Calculated properties

Compound	System	Theory	Remark	Result
a-In–Ga–Zn–O with cation ratio In:Ga:Zn = 3:2:1	O atom (bonded to 1 In, 2 Ga and 1 Zn; 2.82 Å from the defect) at an O vacancy (charge 0; the missing O was bonded to 2 In, 1 Ga and 1 Zn; nearest metals Zn at 1.7 Å, Ga at 1.7 Å, In at 2.6 Å, In at 3.0 Å and In at 3.7 Å)	HSE06 on r2SCAN geometries	such values missed their lab check; a learned potential made the glass	quadrupole coupling C_Q of ¹⁷O 1.95 MHz
amorphous InGaZnO4	O atom (bonded to 1 Ga and 3 Zn; 3.75 Å from the defect) at interstitial H (charge -1; as a hydroxyl; nearest metals Ga at 2.4 Å, Ga at 2.4 Å, Zn at 2.6 Å, Zn at 3.1 Å and Zn at 3.1 Å)	LAK on r2SCAN geometries	such values missed their lab check; a learned potential made the glass; metals trap two of the electrons, and in HSE06 such forms are almost never as stable as charge +1; includes a lasting rearrangement of the glass	quadrupole coupling C_Q of ¹⁷O -2.41 MHz
amorphous ternary oxide containing indium and zinc in a mole ratio of 1 to 1	O atom (bonded to 4 In at 2.15 to 2.27 Å), defect-free, melt-quenched sample 1	HSE06 on r2SCAN geometries	such values missed their lab check; a learned potential made the glass	quadrupole coupling C_Q of ¹⁷O -1.61 MHz
amorphous ternary oxide containing indium and gallium in a mole ratio of 1 to 2	O atom (bonded to 3 In and 1 Ga; 2.43 Å from the defect) at interstitial H (charge -1; as H on metal; nearest metals Ga at 1.8 Å, In at 1.9 Å, In at 2.7 Å, Ga at 2.9 Å and Ga at 3.4 Å)	r²SCAN	such values missed their lab check; a learned potential made the glass; usually not the lowest form at this charge	quadrupole coupling C_Q of ¹⁷O 1.58 MHz; field-gradient asymmetry η 0.25
amorphous In-Ga-Zn oxide (In:Ga:Zn = 4:1:1)	O atom (bonded to 3 In; 1.95 Å from the defect) at interstitial H (charge +1; as a hydroxyl; nearest metals In at 2.7 Å, In at 2.7 Å, In at 2.8 Å, In at 3.0 Å and In at 3.1 Å)	HSE06 on r2SCAN geometries	such values missed their lab check; a learned potential made the glass; the structure isn't a minimum in HSE06; includes a lasting rearrangement of the glass	quadrupole coupling C_Q of ¹⁷O 4.46 MHz
amorphous Ga2O3	O atom (bonded to 3 Ga at 1.82 to 1.91 Å), defect-free, quenched sample 1	LAK on r2SCAN geometries	such values missed their lab check; a learned potential made the glass	quadrupole coupling C_Q of ¹⁷O 5.79 MHz
a-In–Ga–Zn–O with cation ratio In:Ga:Zn = 1:3:2	O atom (bonded to 1 In, 1 Ga and 1 Zn; 2.73 Å from the defect) at interstitial H (charge -1; as a hydroxyl; nearest metals Ga at 2.3 Å, Zn at 2.6 Å, Ga at 2.7 Å, Zn at 2.9 Å and Zn at 3.3 Å)	LAK on r2SCAN geometries	such values missed their lab check; a learned potential made the glass; metals trap two of the electrons, and in HSE06 such forms are almost never as stable as charge +1	quadrupole coupling C_Q of ¹⁷O 3.78 MHz
amorphous In-Ga-Zn oxide (In:Ga:Zn = 3:1:1)	O atom (bonded to 1 In, 1 Ga and 1 Zn at 1.83 to 2.25 Å), defect-free, quenched sample 3	HSE06 on r2SCAN geometries	such values missed their lab check; a learned potential made the glass	quadrupole coupling C_Q of ¹⁷O 3.76 MHz
a-In–Ga–Zn–O with cation ratio In:Ga:Zn = 3:1:2	O atom (bonded to 3 In and 1 Zn at 1.93 to 2.21 Å), defect-free, melt-quenched sample 3	HSE06 on r2SCAN geometries	such values missed their lab check; a learned potential made the glass	quadrupole coupling C_Q of ¹⁷O 2.73 MHz
amorphous ternary oxide containing indium and gallium in a mole ratio of 3 to 1	O atom (bonded to 1 In and 2 Ga at 1.93 to 2.13 Å), defect-free, melt-quenched sample 1	HSE06 on r2SCAN geometries	such values missed their lab check; a learned potential made the glass	quadrupole coupling C_Q of ¹⁷O 5.55 MHz
amorphous ternary oxide containing indium and gallium in a mole ratio of 1 to 5	O atom (bonded to 3 Ga; 3.63 Å from the defect) at interstitial H (charge -1; as a hydroxyl; nearest metals Ga at 2.6 Å, Ga at 2.6 Å, Ga at 2.7 Å, Ga at 2.8 Å and Ga at 2.8 Å)	r²SCAN	such values missed their lab check; a learned potential made the glass; metals trap two of the electrons, and in HSE06 such forms are almost never as stable as charge +1; includes a lasting rearrangement of the glass	quadrupole coupling C_Q of ¹⁷O 5.46 MHz; field-gradient asymmetry η 0.11
a-In–Ga–Zn–O with cation ratio In:Ga:Zn = 4:2:3	O atom (bonded to 2 In and 2 Zn; 3.70 Å from the defect) at an O vacancy holding one H (charge +1; as H on metal; the missing O was bonded to 3 In and 1 Zn; nearest metals In at 1.9 Å, Zn at 2.0 Å, In at 2.5 Å, In at 3.1 Å and Zn at 3.5 Å)	HSE06 on r2SCAN geometries	such values missed their lab check; a learned potential made the glass; the sign means little, as η is near 1	quadrupole coupling C_Q of ¹⁷O -2.82 MHz
amorphous Ga-Zn oxide (Ga:Zn = 2:1)	O atom (bonded to 3 Ga and 1 Zn at 1.85 to 2.28 Å), defect-free, quenched sample 1	LAK on r2SCAN geometries	such values missed their lab check; a learned potential made the glass	quadrupole coupling C_Q of ¹⁷O -3.40 MHz
amorphous In-Ga-Zn oxide (In:Ga:Zn = 1:2:1)	O atom (bonded to 1 In, 2 Ga and 1 Zn; to 1 In and 2 Ga without the defect; 3.07 Å from the defect) at an O vacancy (charge 0; the missing O was bonded to 1 In and 2 Ga; nearest metals In at 1.6 Å, Ga at 1.7 Å, Ga at 2.1 Å, Ga at 3.5 Å and Ga at 3.7 Å)	HSE06 on r2SCAN geometries	such values missed their lab check; a learned potential made the glass	quadrupole coupling C_Q of ¹⁷O 3.43 MHz
a-In–Ga–Zn–O with cation ratio In:Ga:Zn = 2:1:1	O atom (bonded to 3 In; 3.22 Å from the defect) at interstitial H (charge -1; as a hydroxyl; nearest metals In at 2.5 Å, In at 2.7 Å, Zn at 2.7 Å, In at 2.8 Å and Ga at 3.0 Å)	LAK on r2SCAN geometries	such values missed their lab check; a learned potential made the glass; metals trap two of the electrons, and in HSE06 such forms are almost never as stable as charge +1; includes a lasting rearrangement of the glass	quadrupole coupling C_Q of ¹⁷O 4.74 MHz
amorphous ternary oxide containing indium and zinc in a mole ratio of 1 to 3	O atom (bonded to 1 In and 3 Zn; 3.33 Å from the defect) at an O vacancy holding one H (charge +1; as H on metal; the missing O was bonded to 4 Zn; nearest metals Zn at 1.7 Å, Zn at 2.0 Å, Zn at 2.4 Å, Zn at 2.6 Å and Zn at 3.4 Å)	r²SCAN	such values missed their lab check; a learned potential made the glass; includes a lasting rearrangement of the glass	quadrupole coupling C_Q of ¹⁷O 2.65 MHz; field-gradient asymmetry η 0.29
amorphous In-Ga-Zn oxide (In:Ga:Zn = 10:1:1)	O atom (bonded to 3 In; 3.96 Å from the defect) at interstitial H (charge -1; as a hydroxyl; nearest metals In at 2.6 Å, Ga at 2.7 Å, In at 2.7 Å, In at 2.7 Å and In at 2.8 Å)	r²SCAN	such values missed their lab check; a learned potential made the glass; it may ionize in a larger cell; metals trap two of the electrons, and in HSE06 such forms are almost never as stable as charge +1	quadrupole coupling C_Q of ¹⁷O 4.52 MHz; field-gradient asymmetry η 0.87
amorphous ternary oxide containing indium and gallium in a mole ratio of 1 to 1	O atom (bonded to 2 In and 1 Ga; 2.65 Å from the defect) at an O vacancy holding one H (charge -1; as H on metal; the missing O was bonded to 3 In and 1 Ga; nearest metals In at 2.0 Å, Ga at 2.1 Å, In at 2.2 Å, In at 2.4 Å and Ga at 3.2 Å)	r²SCAN	such values missed their lab check; a learned potential made the glass; it may ionize in a larger cell; metals trap two of the electrons, and in HSE06 such forms are almost never as stable as charge +1	quadrupole coupling C_Q of ¹⁷O 4.63 MHz; field-gradient asymmetry η 0.41
amorphous ternary oxide containing indium and zinc in a mole ratio of 2 to 1	O atom (neighbours In at 2.08 Å (which has 6 O), In at 2.10 Å (5 O), In at 2.23 Å (3 O); 2.43 Å from the defect) at an O vacancy holding one H (charge -1; as H on metal; the missing O was bonded to 3 In; nearest metals In at 1.5 Å, In at 2.1 Å, In at 2.4 Å, Zn at 2.4 Å and In at 3.6 Å)	HSE06 on r2SCAN geometries	such values missed their lab check; a learned potential made the glass; it may ionize in a larger cell; metals trap two of the electrons, and in HSE06 such forms are almost never as stable as charge +1; includes a lasting rearrangement of the glass	quadrupole coupling C_Q of ¹⁷O 5.57 MHz; field-gradient asymmetry η 0.28
a-In–Ga–Zn–O with cation ratio In:Ga:Zn = 1:1:2	O atom (of a hydroxyl; neighbours In at 2.12 Å (which has 5 O), In at 2.17 Å (5 O); H at 0.981 Å; 0.98 Å from the defect) at interstitial H (charge -1; as a hydroxyl; nearest metals In at 2.5 Å, In at 2.6 Å, In at 2.8 Å, Zn at 2.8 Å and Ga at 3.0 Å)	HSE06 on r2SCAN geometries	such values missed their lab check; a learned potential made the glass; metals trap two of the electrons, and in HSE06 such forms are almost never as stable as charge +1; includes a lasting rearrangement of the glass	quadrupole coupling C_Q of ¹⁷O 6.27 MHz; field-gradient asymmetry η 0.65
a-In–Ga–Zn–O with cation ratio In:Ga:Zn = 2:1:2	O atom (neighbours Zn at 1.93 Å (which has 4 O), Zn at 2.02 Å (4 O), Zn at 2.05 Å (4 O), In at 2.26 Å (5 O); 3.93 Å from the defect) at an O vacancy holding one H (charge -1; as H on metal; the missing O was bonded to 3 In and 1 Ga; nearest metals Ga at 1.6 Å, In at 2.2 Å, In at 2.4 Å, In at 2.5 Å and Ga at 3.4 Å)	HSE06 on r2SCAN geometries	such values missed their lab check; a learned potential made the glass; the structure isn't a minimum in HSE06; it may ionize in a larger cell; metals trap two of the electrons, and in HSE06 such forms are almost never as stable as charge +1; the sign means little, as η is near 1	quadrupole coupling C_Q of ¹⁷O -2.83 MHz; field-gradient asymmetry η 0.77
a-In–Ga–Zn–O with cation ratio In:Ga:Zn = 5:1:6	O atom (of a hydroxyl; neighbours Zn at 2.03 Å (which has 6 O), In at 2.16 Å (5 O); H at 0.968 Å; 0.97 Å from the defect) at interstitial H (charge -1; as a hydroxyl; nearest metals Zn at 2.5 Å, In at 2.6 Å, In at 2.6 Å, Ga at 2.7 Å and Zn at 2.9 Å)	HSE06 on r2SCAN geometries	such values missed their lab check; a learned potential made the glass; it may ionize in a larger cell; metals trap two of the electrons, and in HSE06 such forms are almost never as stable as charge +1	quadrupole coupling C_Q of ¹⁷O -6.71 MHz; field-gradient asymmetry η 0.44